Calculated properties

trigonal InSiO3 (P-31m) (-3% strain along the [1-100] axis, no transverse cell relaxation) was studied in DFT (PBEsol), where its directionally averaged hole effective mass (harmonic mean) equals 0.945 mₑ, its energy relative to the unstrained structure equals 9.861 meV atom⁻¹ and its uniaxial stress (+ tensile, − compressive) equals -7.543 GPa. Within r2SCAN+D3(BJ), triclinic C26H10F2N4S2 (P-1) (under 1 GPa) (remark: doubtful) is found to have a directionally averaged hole effective mass (harmonic mean) of 1.614 mₑ. Within r2SCAN+D3(BJ)-ATM, monoclinic C6H6O4 (P2_1) (under 2 GPa) is found to have a directionally averaged hole effective mass (harmonic mean) of 2.812 mₑ. Within r2SCAN meta-GGA, trigonal germanium disulfide (P3_121) is found to have a directionally averaged hole effective mass (harmonic mean) of 1.206 mₑ, a GH of 16.45 GPa, a Hill Young's modulus EH of 42.12 GPa, an elastic stiffness coefficient c11 of 46.95 GPa and an elastic stiffness coefficient c12 of 24.34 GPa. When GeS2 (amorphous) is measured, the shear modulus is 6.06 GPa (glass, listed for glass transition range) and the Young's modulus is 20 GPa. Within r2SCAN meta-GGA, WMo3Se8 (P-6m2) (-2% biaxial strain in the (0001) plane) (remark: doubtful) is found to have a directionally averaged hole effective mass (harmonic mean) of 0.693 mₑ. Within r2SCAN+D3(BJ), triclinic C12H10Cl2HgN2O4 (P-1) (-4.5% equibiaxial strain in (001), other strain components zero) (remark: doubtful) is found to have a directionally averaged hole effective mass (harmonic mean) of 2.308 mₑ. monoclinic C12H8AuN5O3 (C2) (ε_biax = +0.75% in the (001) plane) was studied in r2SCAN+D3(BJ) (remark: doubtful), where its directionally averaged hole effective mass (harmonic mean) equals 2.198 mₑ. rhombohedral Al7As4Sb3 (R3) (uniaxial strain ε = +0.8% along [0001]) was studied in LAK, where its directionally averaged hole effective mass (harmonic mean) equals 0.272 mₑ. cubic Mg-Nb-Os-Al compound MgNbOsAl (F-43m) was studied in HSE06 hybrid DFT (remark: doubtful), where its directionally averaged hole effective mass (harmonic mean) equals 0.457 mₑ. AuBi3O6 (P2/m) was studied in MGGAC (remark: doubtful), where its directionally averaged hole effective mass (harmonic mean) equals 1.927 mₑ. Within r2SCAN meta-GGA, Ca2AlNS2 (Cmc21) is found to have a directionally averaged hole effective mass (harmonic mean) of 1.872 mₑ. Within HSE06 hybrid DFT, monoclinic HfBaAsPO8 (Cm) (remark: doubtful) is found to have a directionally averaged hole effective mass (harmonic mean) of 3.871 mₑ. Within r2SCAN meta-GGA, orthorhombic ordered Sn0.5Ge0.5O2 (Cmmm) (ε_biax = -2.4% in the (100) plane) is found to have a directionally averaged hole effective mass (harmonic mean) of 1.308 mₑ, an energy relative to the unstrained structure of 23.35 meV atom⁻¹ and a direction-averaged in-plane stress σip (positive for tension) of -14.75 GPa. Within r2SCAN+SOC, weberite-type NbLa3O7 (Pnma) (ε_biax = -2.4% in the (100) plane) is found to have a directionally averaged hole effective mass (harmonic mean) of 2.174 mₑ. Within mBEEF, triclinic C40H42 (P-1) is found to have a directionally averaged hole effective mass (harmonic mean) of 4.156 mₑ. hexagonal RuN3O3Br (P6_3mc) (keeping the FeN3O3Br lattice) was studied in rVV10 (remark: doubtful), where its directionally averaged hole effective mass (harmonic mean) equals 2.212 mₑ. HgCd4S3Se2 (Imm2) was studied in r2SCAN meta-GGA, where its directionally averaged hole effective mass (harmonic mean) equals 0.255 mₑ. BeZn3SSe3 (Cm) was studied in GLLB-SC, where its directionally averaged hole effective mass (harmonic mean) equals 0.353 mₑ. tetragonal tin titanium oxide Sn2TiO4 (P4_2/mbc) (ε_biax = +4.5% in the (001) plane) was studied in DFT (PBEsol), where its directionally averaged hole effective mass (harmonic mean) equals 0.897 mₑ, its energy relative to the unstrained structure equals 23.95 meV atom⁻¹ and its direction-averaged in-plane stress σip (positive for tension) equals 5.409 GPa. Within r2SCAN meta-GGA, alpha-strontium metasilicate (ε_biax = -1.5% in the (010) plane) (remark: doubtful) is found to have a directionally averaged hole effective mass (harmonic mean) of 4.721 mₑ. Within r2SCAN meta-GGA, monoclinic Ba2SiOSe3 (P2_1/m) (remark: doubtful) is found to have a directionally averaged hole effective mass (harmonic mean) of 0.591 mₑ. monoclinic C10H6O6 (C2/c) (under 1.5 GPa) was studied in DFT-LDA (remark: doubtful), where its directionally averaged hole effective mass (harmonic mean) equals 2.528 mₑ. BiSeO (I4/mmm) was studied in PBEsol+D3(BJ) (remark: doubtful: the gap is so narrow that the bands may be inverted), where its directionally averaged hole effective mass (harmonic mean) equals 0.138 mₑ. GaAlSe3 (Cmc21) was studied in BEEF-vdW (remark: doubtful: it relaxed to a cell whose proportions differ from the given one's by over 8%), where its directionally averaged hole effective mass (harmonic mean) equals 0.729 mₑ.